Q: What does HSEsol give for N-site C (next to 5 Hf and 1 Ti) in Hf$_{2}$TiN$_{3}$ (P2$_{1}$/m, #11) (1 out of 12)?
A: The DOS near E$_{F}$ (about ±0.4 eV) is 0.287 states/eV per atom.